a hydrogen-like model (on r²SCAN+rVV10's band mass) gives Se on Bi's site in Ba4Bi2O (I4mm) (remark: a hydrogen-like estimate) a HSE06 donor ionization energy of 0.01 eV and a HSE06 ionization energy of the deepest defect level, measured from the nearer band edge of 0.01 eV.